Simulation summary

HSE06-D3//r2SCAN+rVV10 predicts that pyrrole adsorbed on amorphous SiO2 with 4.1 Si-CH3 per nm² (molecular adsorption, coverage 0.69 nm⁻²) (remark: not checked against measurements; one small patch, and a learned potential made the glass) has an adsorption energy (negative if bound) of -0.76 eV.
rev-vdW-DF2//r2SCAN+rVV10 predicts that H₂Se/hydroxylated α-Al₂O₃(0001), bridging OH density 15.3 nm⁻² (molecular adsorption, coverage 0.73 nm⁻²) (remark: not checked against measurements) has an adsorption energy (negative if bound) of -0.41 eV.
RPBE-D3//r2SCAN+rVV10 predicts that MgCp2 adsorbed on fluorinated monoclinic HfO2(001), with 7.6 bridging F per nm² (molecular adsorption, coverage 0.95 nm⁻²) (remark: not checked against measurements; partly dissociated, with a bond stretched by over 18%; one of several forms of this termination; the surface is metastable, as it has a lower form) has an adsorption energy (negative if bound) of -1.25 eV.
RPBE-D3//r2SCAN+rVV10 predicts that AlEt3 adsorbed on Si(110), with one H on each top Si atom (molecular adsorption, coverage 0.80 nm⁻²) (remark: not checked against measurements; counts from the monomer, though the vapour can be largely dimers) has an adsorption energy (negative if bound) of -0.57 eV.